Calculated properties

According to Hartree-Fock, monoclinic ordered BeSiAs1.5P0.5 in C2, #5 (remark: doubtful: it includes the strain energy of another functional's geometry) has an enthalpy of mixing ΔH_mix from the I-42d end members BeSiP2 and BeSiAs2 of 4.961 meV atom⁻¹.